Formula	Symmetry	Functional	Result
Ir2ZnBa4O10	Cmc2_1	DFT-r2SCAN	mh* (∥ a) 6.3 mₑ
ilmenite NbNaO3	-	DFT-r2SCAN	basal-plane hole effective mass 3.4 mₑ; hole effective mass along [001] 18 mₑ
Zn2BaRb2Se4	C2/m	r2SCAN+rVV10	b-axis hole mass mh,b 0.40 mₑ; effective hole mass along a direction tilted 8° from the c axis 3.0 mₑ; m* of holes at 8° from the normal to (100) 8.3 mₑ
Rh2TaLaSb2	Pmn2_1	DFT-r2SCAN	hole effective mass along [001] 0.69 mₑ; mh* (∥ a) 1.8 mₑ; b-axis hole mass mh,b 24 mₑ
RbRhSe2O8	R-3	DFT-r2SCAN	basal-plane hole effective mass 17 mₑ
Cs2CeSc2S6	C2/m	r2SCAN+rVV10	mh* (∥ a) 0.81 mₑ; b-axis hole mass mh,b 1.1 mₑ
Nb2FeO6	Pbcn	r2SCAN+U	hole effective mass along [001] 7.6 mₑ
TlAuPuSe3	Cmcm	r2SCAN+rVV10	mh* (∥ a) 1.2 mₑ; b-axis hole mass mh,b 1.3 mₑ; hole effective mass along [001] 2.2 mₑ
Sn2HgMgP4	I-4	r2SCAN+rVV10	basal-plane hole effective mass 0.53 mₑ; hole effective mass along [001] 0.51 mₑ
CaKCsBr4	I4mm	r2SCAN+rVV10	basal-plane hole effective mass 5.7 mₑ; hole effective mass along [001] 2.5 mₑ
RuMg2Na3O6	C2/m	DFT-r2SCAN	hole effective mass mh* at 5° from [100] 1.8 mₑ; mh* (5° from c*) 7.2 mₑ; b-axis hole mass mh,b 14 mₑ
Rb2GeS3	C2/m	r2SCAN+rVV10	b-axis hole mass mh,b 2.1 mₑ; mh* (4° from c*) 3.2 mₑ; hole effective mass mh* at 4° from [100] 6.1 mₑ
ZnRuBaH6	P312	DFT-r2SCAN	basal-plane hole effective mass 11 mₑ; hole effective mass along [001] 2.2 mₑ
C10H18N2O7Zn	P-1	r2SCAN+rVV10	hole effective mass mh* at 11° from the b* axis 7.4 mₑ; hole effective mass mh* at 20° from [100] 14 mₑ; effective hole mass along a direction tilted 20° from the c axis 39 mₑ
ThCu2Cs2Te4	C2/m	r2SCAN+rVV10	b-axis hole mass mh,b 0.30 mₑ; mh* (∥ a) 1.4 mₑ
WBi6O12	R-3	DFT-r2SCAN	basal-plane hole effective mass 0.90 mₑ; hole effective mass along [001] 3.5 mₑ